Calculated properties

With r2SCAN, we obtain for La8RuRh2Pd (space group P2/m) an enthalpy of formation of -0.49 eV per atom.
With r2SCAN, we obtain for SrPtAg (space group No. 14) a mean atoms-in-molecules (AIM) basin volume for Sr of 19.0 Å³, a mean atoms-in-molecules (AIM) basin volume for Pt of 27.7 Å³ and a mean atoms-in-molecules (AIM) basin volume for Ag of 24.2 Å³.
Calculations on Ag₃Cl₂F (space group No. 139) with r²SCAN + SOC yield a bandgap (r2SCAN, SOC included) of 1.09 eV.
With r2SCAN, we obtain for Y7Ru2Te2 (space group Imm2) an enthalpy of formation of -0.78 eV per atom.
With r2SCAN, we obtain for Mg₂MnIn₃S₈ (space group No. 12) an elastic tensor component C46 of 11.8 GPa.
With r²SCAN+rVV10, we obtain for C₂₆H₂₀FeN₁₀O₄S₂ (space group No. 2) a conduction-band effective mass at 5° to the b direction of 6.0 m0 and a m_e* at 4° from c of 50 m0.
Calculations on BaYAgS₃ (space group No. 12) with r²SCAN+rVV10 yield an electric field gradient V_zz at Y of -2.04 ×10²¹ V/m² and an EFG asymmetry parameter η at the Y site of 0.45.
Calculations on Y2BiTeO8 (space group Cmmm) with r2SCAN yield an electric field gradient V_zz at Y of -4.38 ×10²¹ V/m², an EFG asymmetry parameter η at the Y site of 0.34, an electric field gradient V_zz at Bi of -46.9 ×10²¹ V/m², an EFG asymmetry parameter η at the Bi site of 0.75, an unsigned quadrupole coupling constant (QCC) of Bi of 479 MHz and a highest NQR transition frequency for Bi of 76.1 MHz.